First-principles data

Within DFT (PBEsol), Zr<sub>2</sub>TaRu<sub>6</sub>Al<sub>3</sub> in Cmmm (with the lattice vectors of Zr<sub>2</sub>TaRu<sub>6</sub>In<sub>3</sub>) is found to have a density of states within about 0.4 eV of the Fermi level of 0.526 states/eV per atom.
Within HISS, ZrNbVN3 in P6322 is found to have a density of states within about 0.4 eV of the Fermi level of 0.281 states/eV per atom, a spin polarisation near the Fermi level of -37.15 % and a largest spin moment on one atom of 1.783 μB.
AlNi in Cmmm was studied in DFT (PBEsol), where its density of states within about 0.4 eV of the Fermi level equals 0.403 states/eV per atom and its highest zone-centre vibration of the computed cell equals 407.9 cm⁻¹.
ordered In<sub>2.5</sub>Ga<sub>0.5</sub>S<sub>4</sub> in I-4 (uniaxially strained by -1% along [110]) was studied in DFT (PBEsol), where its density of states within about 0.4 eV of the Fermi level equals 0.246 states/eV per atom, its energy relative to the unstrained cell equals 0.444 meV/atom and its uniaxial stress, positive in tension equals -0.636 GPa.